DFT results

| compound | space group | system | theory | result |
|---|---|---|---|---|
| Ni3Sb | Pm-3m | (111) surface, slab: large | DFT-r2SCAN | adsorption energy of H by r2SCAN -0.76 eV; adsorption energy of CO by r2SCAN -1.879 eV; adsorption energy of H less that of CO by r2SCAN 1.12 eV |
| Mg4Ag3Tl (001) | P4/mmm, #123 | slab: large | DFT-r2SCAN | adsorption energy of H by r2SCAN -0.078 eV |